Calculated properties

rSCAN predicts that tetragonal Mg₃Pt₂Cu (space group P4/mmm, No. 123) has a formation energy per atom of -0.64 eV/atom.